PBEsol gives the Σ51 (1 1 10)[1-10] symmetric tilt grain boundary in bcc Mo (remark: not checked against measurements) a separation work of 5.41 J/m2. r2SCAN predicts that the (11-25) symmetric tilt boundary about the [1-100] axis in hexagonal close-packed Re (remark: not checked against measurements) has a separation work of 5.38 J/m2.